Calculated properties

| crystal | space group | system | method | result |
|---|---|---|---|---|
| Ca4SiTe2 | I-42d, No. 122 | neutral Te vacancy defect, under tellurium-rich conditions | r2SCAN+rVV10 | formation energy 4.3 eV |
| Cu2Ni3Mo2O10 | R-3m | (0001) surface, on: cation | r2SCAN+U | adsorption energy of NH3 on a metal or metalloid ion -1.96 eV |
| Zr19N20 | R-3m, No. 166 | (0001)-oriented surface | r2SCAN | work function 6.6 eV |
| MgNiGa | P4/nmm, No. 129 | (001)-oriented surface | r2SCAN | surface energy 0.7 J/m2 |
| Cs2LiPO4 | Pnma, No. 62 | - | r2SCAN | bulk modulus 33 GPa |
| Sr4Ti3GeO12 | R-3m, No. 166 | (10-14)-oriented surface | r2SCAN | surface energy 1.3 J/m2 |
| InTaO3 | Pm-3m, No. 221 | - | r2SCAN | density 8.68 g/cm³; energy above competing phases 210 meV/atom; cohesive energy 6.06 eV/atom; states at Fermi level 0.09 per eV per atom |
| Na2TiMoO6 | P-31c, No. 163 | - | r2SCAN | density 3.90 g/cm³; cohesive energy 5.43 eV/atom |
| PdAgBi | P63/mmc, No. 194 | (10-12)-oriented surface | r2SCAN+rVV10 | surface energy 0.7 J/m2 |
| NiHf3S6 | I41/amd, No. 141 | - | r2SCAN | net magnetic moment 0.0 μB/atom |
| BiSiTe3 | R-3, No. 148 | - | r2SCAN+rVV10 | shear modulus 13 GPa; Young's modulus 34 GPa |
| Na6Li6MgO7 | R-3, No. 148 | - | HSE06 | calculated least direct gap 4.05 eV |
| CsYCu2OI4 | P2/m, No. 10 | - | r2SCAN | formation energy -1.5 eV/atom |
| ZrGa2 | P63/mmc, No. 194 | (10-13)-oriented surface | r2SCAN | surface energy 1.4 J/m2 |
| TiFeOs2Al2 | Cmmm, No. 65 | (311)-oriented surface | r2SCAN | surface energy 2.4 J/m2 |
| Cu2ZnSiTe4 | Pmn21, No. 31 | - | HSE06 | net magnetic moment 0.0 μB/atom |
| BaCuZnPTe | Pnma, No. 62 | - | HSE06+D3 | volume 22 Å³/atom |
| copper(I) telluride | C2/m, No. 12 | (001)-oriented surface | r2SCAN | surface energy 0.1 J/m2 |
| Ba2PbZrO6 | R-3, No. 148 | (10-14)-oriented surface | r2SCAN | surface energy 1.1 J/m2 |
| K2BiSbTe4 | R-3m, No. 166 | - | r2SCAN | volume 37 Å³/atom |
| Cu2ReCl6 | P21/c | - | r2SCAN+rVV10 | shear modulus 8 GPa; Young's modulus 21 GPa |
| NiIrAs2Se2 | Pc, No. 7 | (100)-oriented surface, slab: large | RPBE | adsorption energy of H by RPBE -0.09 eV; adsorption energy of S by RPBE 0.67 eV; adsorption energy of H less that of S by RPBE -0.76 eV |
| RuSn4Te2 | P-3m1 | - | r2SCAN | formation energy -0.1 eV/atom |
| Zr6TlAl6C9Sb2 | P-3m1, No. 164 | - | r2SCAN | density 5.98 g/cm³; energy above competing phases 31 meV/atom; cohesive energy 6.08 eV/atom; states at Fermi level 0.21 per eV per atom |
| RbLiZnS2 | I-4m2, No. 119 | - | DD-r2SCANH with spin-orbit coupling | excess of the least direct gap over the band gap by DD-r2SCANH 0.00 eV |
| GeOs4Te7 | R3, No. 146 | (02-21)-oriented surface | r2SCAN | surface energy 1.0 J/m2 |
| Cr2AlB2 | Cmmm | - | r2SCAN | largest atomic moment 0.76 μB; magnetisation 0.00 T; size of the spin polarisation at Fermi level 0.00 %; lead of parallel spins over the best other order -5 meV per magnetic atom |
| MoCd7As16 | I222, No. 23 | - | r2SCAN | net magnetic moment 0.0 μB/atom |
| Th2CN | R-3m, No. 166 | - | r2SCAN+rVV10 | density 11.14 g/cm³; cohesive energy 7.44 eV/atom; states at Fermi level 0.311 per eV per atom |
| BaGdO2 | R-3m | (11-26) surface | r2SCAN | surface energy 0.6 J/m2 |
| LiGeSeS | P-1 | - | r2SCAN | electronic permittivity by r2SCAN 5.60 |
| KBeN | Cmce, No. 64 | - | HSE06 | calculated band gap 2.6 eV |